Calculated properties

According to HSE06 with spin–orbit coupling, In0.125Ga0.875As0.625P0.375/Al0.6875In0.3125P, (001) orientation, at the in-plane lattice constant of Al0.6875In0.3125P has an electron barrier from the first layer into the second layer of -0.116 eV, a hole barrier from the first layer into the second layer of 0.728 eV, a computed bandgap of the first layer of 1.574 eV and a computed bandgap of the second layer of 2.186 eV.

According to r²SCAN+rVV10, F-43m BeTe (110)/I-42d CuInSe<sub>2</sub> (110), fit 2 (remark: this method missed its lab check) has a hole barrier from the film into the substrate of -0.45 eV and an electron barrier from the substrate into the film of 1.56 eV.

According to r²SCAN+rVV10, the W (111)/MoSi<sub>2</sub>N<sub>4</sub> monolayer junction has an unrelaxed separation energy per unit area of 0.507 J m-2, an interfacial separation d<sub>int</sub> of 2.80 angstrom, a contact work function of 4.327 eV and a ΔE<sub>vac</sub> on adding the sheet of -0.805 eV.

According to r²SCAN+rVV10, Cmcm SrSn(001) on Ia-3 La2O3(110) (remark: this method failed a lab check: work of separation) has a work of interfacial separation of 0.79 J m-2.

At the r²SCAN+rVV10 level, P4/nmm WO<sub>3</sub> (001) on F-43m AlP (100) shows a shortest interatomic distance across the interface of 1.85 angstrom.

According to r²SCAN+rVV10, Fm-3m ErAs (100) on I-4 ZnIn<sub>2</sub>Te<sub>4</sub> (100) has a shortest interatomic distance across the interface of 2.65 angstrom and a potential step due to the interface dipole of -0.86 eV.

At the r²SCAN+rVV10 level, R32 Ni<sub>3</sub>Se<sub>2</sub> (10-11) on Pnma Sb<sub>2</sub>S<sub>3</sub> (100) shows a shortest interatomic distance across the interface of 2.25 angstrom and a potential step due to the interface dipole of 0.15 eV.

According to r²SCAN with HSE06 band edges, Al3Sb on amorphous HfO2 (remark: a learned potential made the glass; doubtful) has a p-SBH of 4.396 eV.

According to r²SCAN, α-Ga<sub>2</sub>O<sub>3</sub> (11-20) covered by VPd<sub>2</sub> has an interfacial energy γ of 1.30 J m-2.

At the r²SCAN+rVV10 with HSE06 band edges level, P6<sub>3</sub>mc GaN (10-10)/P6<sub>3</sub>/mmc GaS (0001) shows a hole barrier from the film into the substrate of -0.29 eV and an electron barrier from the substrate into the film of 0.63 eV.

At the a dielectric-dependent hybrid with spin–orbit coupling level, YInO3/BaTiO3 on La0.5Y0.5Al0.25In0.75O3(001) shows a hole barrier from the first layer into the second layer of 0.053 eV, a computed bandgap of the first layer of 4.828 eV and a computed bandgap of the second layer of 3.197 eV.

At the r²SCAN+rVV10 level, I4/mcm Mo5Si3(100) on Pnma Sr2Si(100) (remark: this method failed a lab check: work of separation) shows a work of interfacial separation of 2.08 J m-2.